Calculated properties

With r2SCAN+rVV10, we obtain for ordered Mg0.5Cd0.5Te in I-42d a square root of the per-axis mean-square displacement (MSD) of Mg at 298 K of 0.143 Å, a square root of the per-axis mean-square displacement (MSD) of Cd at 298 K of 0.152 Å and a square root of the per-axis mean-square displacement (MSD) of Te at 298 K of 0.131 Å.

With r2SCAN, we obtain for CaCu2Sn2 in C2/m a square root of the per-axis mean-square displacement (MSD) of Ca at 298 K of 0.117 Å, a square root of the per-axis mean-square displacement (MSD) of Cu at 298 K of 0.102 Å and a square root of the per-axis mean-square displacement (MSD) of Sn at 298 K of 0.096 Å.

With r2SCAN, we obtain for Sr3Al2MoO9 in P-3m1 a square root of the per-axis mean-square displacement (MSD) of Sr at 298 K of 0.073 Å, a square root of the per-axis mean-square displacement (MSD) of Al at 298 K of 0.060 Å, a square root of the per-axis mean-square displacement (MSD) of Mo at 298 K of 0.050 Å and a square root of the per-axis mean-square displacement (MSD) of O at 298 K of 0.077 Å.

With r2SCAN, we obtain for MnCo2Al3 in P4/mmm a square root of the per-axis mean-square displacement (MSD) of Mn at 298 K of 0.064 Å, a square root of the per-axis mean-square displacement (MSD) of Co at 298 K of 0.061 Å and a square root of the per-axis mean-square displacement (MSD) of Al at 298 K of 0.065 Å.